Calculated properties

Ni2CoSiS4 (C2) by DFT-r2SCAN => computed E$_g$^dir 0.56 eV
trigonal Cs$_2$SnF$_6$ (P$\bar{3}$m1) by DFT-HSE06 => computed E$_g$^dir 8.12 eV
tetragonal SrCrO$_2$ (P4/mmm) by r2SCAN+U => computed E$_g$^dir 1.62 eV
Tl2Hg3Se3S (Cc) by HSE06+D3 => computed E$_g$^dir 2.03 eV, calculated density 9.07 g/cc, energy relative to the most stable decomposition products 2 meV/atom